Computed values

crystal	case	functional	remark	result
substitutional Zn on an Hf site near the amorphous HfO₂/amorphous InGa₃Zn₂O₈ interface	site in the amorphous HfO₂ film, 2.5 Å off interface 2, CN = 6 (O)	r²SCAN	one site in one model; the glass itself may hold the carrier; includes a wider rearrangement of the stack; involves a charge at which the stack's own anions bond to each other; not converged with the cell's size; the same calculation in HSE06 missed its lab check	Et − Ev (+2/0), a-InGa₃Zn₂O₈ 0.29 eV; Et − Ev (0/-2), a-InGa₃Zn₂O₈ 0.81 eV
carbon on the oxygen site with added hydrogen near the interface of a-Al₂O₃ on a-InGa₃Zn₂O₈	5.9 Å deep in a-InGa₃Zn₂O₈, measured from interface 1	r²SCAN	one site in one model; one charge is only metastable; the passivant doesn't stay bonded at the defect; includes a wider rearrangement of the stack; an unsure charge correction; the same calculation in HSE06 missed its lab check	Et − Ev (+5/+4), a-InGa₃Zn₂O₈ 4.59 eV